Task: estimate the r2SCAN+rVV10 result for an unsupported 6-cation-layer (010) slab cleaved from ferroelectric o-Hf0.5Zr0.5O2 (Pca21) (polar axis c, Hf and Zr in alternate planes, with 2 × (O replaced by NH) on each face per 27 Å² cell) (remark: not checked against measurements; sensitive to the arrangement of H; the k-mesh can miss a band edge).
Answer: Eea relative to the bulk conduction-band edge (mean of both sides) 1.64 eV

Task: estimate the r2SCAN+rVV10 result for an isolated slab with 2 metal-atom layers built from bulk Fm-3m ZrO2 in the (111) orientation (bare, held to its symmetry) (remark: not checked against measurements; keeps its phase only while its symmetry is held; the k-mesh can miss a band edge).
Answer: Eea relative to the bulk conduction-band edge (mean of both sides) 3.14 eV